compound & symmetry & case & theory & remark & result & experimental value \\
\hline
(833)-oriented Mo surface & Im$\bar{3}$m & unreconstructed (211) vicinal & RPBE on rescaled PBEsol geometries & not checked against measurements & surface energy γ 2.87 J/m² & Mo (bcc, Im-3m): mean surface energy 2.2 J/m² \\
amorphous SiO$_{2}$ with 4.1×10¹⁴ OH/cm² & - & reaction O-H* + Hf(MeCp)2Me(OMe) → O-Hf(MeCp)2(OMe)* + CH4 (Hf(MeCp)2Me(OMe) = methoxo(methyl)bis(methylcyclopentadienyl)hafnium) at a full inhibitor layer of (dimethylamino)trimethylsilane (bound by SiMe3(NMe2) + H* → SiC3H9* + C2H7N; 2.8 per nm²), less one molecule per cell,, supercell area of 1.45 nm² & rev-vdW-DF2//r2SCAN+rVV10 & not checked against measurements; one patch of a glass that a learned potential made; the slab has a lower form & apparent barrier (transition state vs. separated reactants) 0.56 eV; surface reaction barrier starting from the adsorbed state 1.42 eV; E$_{TS}$(inhibited) − E$_{TS}$(uninhibited), each at its best site 1.28 eV; E(adsorbed products) − E(separated reactants) -1.59 eV; ΔE$_{r}$ for non-interacting reactants going to non-interacting products -1.47 eV & - \\
attack by H$_{2}$O$_{2}$, with retention of its O–O bond, that ruptures the Si–O bond of a Si(OSiH$_{3}$)(OH)$_{2}$-OSiH$_{3}$ cluster representing SiO$_{2}$ in aqueous medium & - & 1 M etchant, 3 more waters treated explicitly, associative channel & PBE0-D3(BJ)/SMD//B3LYP-D4 & this method missed its lab check; the change with temperature is unreliable & log10 of the Eyring rate constant per bond (s⁻¹) at 80 °C and 1 M etchant -1.6 & - \\
Al$_{3}$Zr & I4/mmm & Mg substituting for Zr (MgZr), Al3Zr-type structure & DFT (r2SCAN) & not checked against measurements & E$_{f}$ − E$_{f}$,min for Mg sites, Al-rich limit bounded by zero native defect formation energy 0.00 eV; E$_{f}$ − E$_{f}$,min for Mg sites, Zr-rich limit bounded by zero native defect formation energy 2.58 eV; relative formation energy of Mg (most stable site = 0) at chemical potentials midway between the two limits 0.71 eV & - \\
elementary step TiI$_{2}$* + H* → TiI* + HI* on TiSi(210) with Si termination (b < c < a setting) & - & - & optB88-vdW//rev-vdW-DF2 & the same calculation in rev-vdW-DF2 missed its lab check; no saddle, and the path may rise further & energy barrier of the proposed pathway from the isolated adsorbed reactants 2.29 eV & - \\
P21/c-phase ZrO$_{2}$ with 6.25% of cation sites La, 3.12% of cation sites Si and 1.56% of O sites vacant to compensate charge & - & fully relaxed Zr$_{29}$La$_{2}$SiO$_{63}$ supercell, one special quasi-random structure & DFT (r2SCAN) & not checked against measurements & mean electronic dielectric constant 4.71 & - \\
TiN(111) with a full O layer on the sites of the next N layer and one third of the O terminated by H, versus amorphous SiO$_{2}$ (4.1 OH/nm²) & - & initial uptake of (ethylcyclopentadienyl)(pyrrolyl)ruthenium with no inhibitor, precursor gas at 10 Pa & transition-state theory on optB88-vdW//r2SCAN+rVV10 (no better than guessing on published processes) & r2SCAN+rVV10 missed its lab check on sticking probabilities; first steps on ideal surfaces, not a film's selectivity; one patch of a glass that a learned potential made; the slab has a lower form; this approach missed its lab check on selectivity; uptake on SiO2 is rough; uptake on oxidised TiN may be too high & log₁₀ of the uptake selectivity ratio, oxidized TiN over SiO$_{2}$, at 350 °C -3.5 & - \\
MgO & - & vacancy–vacancy defect pair (VMg–VO), charge +1, spin 1/2, about C4v symmetry, nucleus: O with 5 Mg at 2.14 to 2.24 Å, with the most spin & hybrid DFT (HSE06) & - & a$_{iso}$(¹⁷O) -45.9 MHz; axial component of the ¹⁷O hyperfine tensor, (A∥ − A$_{iso}$)/2 -118 MHz; nuclear quadrupole coupling constant of ¹⁷O -14.9 MHz; asymmetry parameter η 0.00; spin-up minus spin-down electron count in the atom's Voronoi cell 0.798 electrons; s-orbital spin population in the atom's PAW sphere 0.012 electrons & - \\
gaseous Ta(NMe2)4 & - & name: tetrakis(dimethylamido)tantalum & ωB97M-V without VV10//ωB97X-D3(BJ) & - & dipole moment μ 0.00 D & - \\
superlattice built from repeated rutile TiO$_{2}$/SnO$_{2}$ (100) bilayers & - & alternating blocks of 1 and 3 cation layers, unstressed cell, SG P2 & r2SCAN+rVV10 & not checked against measurements & effective number of nearest neighbors around Sn 6; largest Sn displacement magnitude u$_{max}$ from ideal positions 0.05 Å; largest O displacement magnitude u$_{max}$ from ideal positions 0.08 Å & - \\
Si:ZrO$_{2}$, tetragonal P42/nmc, 6.25% cation-site substitution with 3.12% O-site vacancies that are not charge-compensated & - & fully relaxed Zr$_{30}$Si$_{2}$O$_{62}$ supercell, one special quasi-random structure & DFT (r2SCAN) & the same calculation in r2SCAN+rVV10 missed its lab check & mean static dielectric constant at fixed strain 45.4; smallest principal component of the clamped static dielectric tensor 23.4; intermediate principal value of the clamped static dielectric tensor 48.5; largest principal static dielectric constant at fixed strain 64.2 & - \\
gaseous ReF4⁻ & - & triplet, anion of: rhenium tetrafluoride & B2GP-PLYP-D3(BJ)//ωB97X-D3(BJ) & the singlet is spin-contaminated, so the true gap may differ much; a ground state's spin is unsure & ΔE$_{elec}$(singlet − triplet) 0.43 eV & - \\
silicon-doped ZrO$_{2}$, antipolar orthorhombic phase (Pbca), dopant concentration 6.25% of cation sites & - & on a (111) polar-phase template at +3% epitaxial strain, in its own energetically favored orientation, one Zr$_{30}$Si$_{2}$O$_{64}$ quasirandom configuration & HSE06 on r2SCAN+rVV10 geometries & not checked against measurements & computed E$_{g}$ (counting any defect levels) 5.01 eV & - \\
clean Ru(0001) & - & band of the C-C stretch of CH bonded to two C and Ru (mixed with the bend of CH bonded to two C and Ru; the 4th highest in wavenumber of 4 such; one mode per cell) at the reacting site after the step aniline → NHPh* + H* (aniline dissociates at a bond to H), simulation cell of 1.0 nm² & r2SCAN+rVV10 & not checked against measurements; the product may have lower forms & absolute IR intensity A per cell (E-field perpendicular to the surface) 1.3 km/mol & - \\
Pt2Si & I4/mmm & in tension along [110], other stresses relaxed & RPBE & not checked against measurements & engineering strain corresponding to the ideal tensile strength 2.1 % & - \\
hexagonal La$_{2}$O$_{3}$ & - & W at an interstitial site (W$_{i}$), chemical potentials referenced to the elemental phases & rev-vdW-DF2 with HSE06 band edges & a lower state may be missing; not checked against measurements & defect formation energy with E$_{F}$ halfway between the VBM and CBM 4.13 eV; favoured charge state with the Fermi energy at the middle of the band gap 3 e & - \\
amorphous Ta$_{2}$O$_{5}$ with 4.7×10¹⁴ OH/cm² & - & reaction [C2H5O]* + Ru(EtCp)2 → EtCp* + [C2H5O]Ru(EtCp) (Ru(EtCp)2 = bis(ethylcyclopentadienyl)ruthenium) at a full inhibitor layer of ethanol (bound by EtOH + OH* → C2H5O* + H2O; 4.7 per nm²), supercell area of 1.27 nm² & rev-vdW-DF2//r2SCAN+rVV10 & not checked against measurements; from a constrained structure, not a true saddle; one patch of a glass that a learned potential made; the products lie above the transition state; the slab has a lower form & apparent barrier (transition state vs. separated reactants) 2.36 eV & - \\
gaseous Ag(OEt) & - & - & PBE0-D3(BJ) & - & coordination bond length Ag-O, central atom to ligand 2.028 Å; IAO atomic charge at the Ag center 0.59 e; Bader charge of the central Ag atom 0.55 e & - \\
gas-phase reaction TeMe(NEt2) → TeMe + NEt2 & - & - & ωB97M(2)//PBE0-D3(BJ) & not checked against measurements; spin-orbit coupling is treated only roughly & DH_298 (bond dissociation enthalpy) 174.3 kJ mol⁻¹ & - \\
gas-phase reaction Zr(vinyl)Cl3 → ZrCl3 + vinyl & - & - & CCSD(T)//PBE0-D3(BJ) & not checked against measurements & DH_298 (bond dissociation enthalpy) 329.4 kJ mol⁻¹ & - \\
gas-phase reaction Ru(EtCp)(dmpd) + Si(NH2)4 → Ru(NHSi(NH2)3)(dmpd) + EtCpH & - & second reactant: a molecular model of an amino group; surface modeled: silicon nitride; EtCpH: 1-ethylcyclopentadiene, dmpd: 2,4-dimethylpentadienyl & transition-state theory with Eckart tunneling on ωB97M-V//ωB97X-D3(BJ) & not checked against measurements; another of the model's groups binds in the highest saddle, which may lie too low & log10 of the high-pressure-limit rate constant (cm³ molecule⁻¹ s⁻¹) at 100 °C -39.1; log10 of the high-pressure-limit rate constant (cm³ molecule⁻¹ s⁻¹) at 200 °C -34.3; log10 of the high-pressure-limit rate constant (cm³ molecule⁻¹ s⁻¹) at 300 °C -31.2; log10 of the high-pressure-limit rate constant (cm³ molecule⁻¹ s⁻¹) at 400 °C -29.0 & - \\
WSi2 & I4/mmm & randomly placed B atoms on Si sites, 12.2 per 100 lattice sites, or 18% of the Si sites & LDA on PBEsol geometries & - & density of states at the Fermi level 0.28 states/(eV atom) & - \\
AlMe3 adsorbed on GaN(0001), with H on three in four of the top Ga atoms & - & coverage 0.95 per nm², intact & rev-vdW-DF2//r2SCAN+rVV10 & not checked against measurements; the slab has an unscreened polarization field; a bond of the surface opens & E$_{ads}$ (vs. ½ Al2Me6) -0.84 eV & - \\
5-layer stack of BN in Ab Bc Cb Bc Ca stacking & - & anion positions in capital letters, lowest atomic plane first & rev-vdW-DF2 with spin-orbit coupling & not checked against measurements & computed E$_{g}$ 4.09 eV & - \\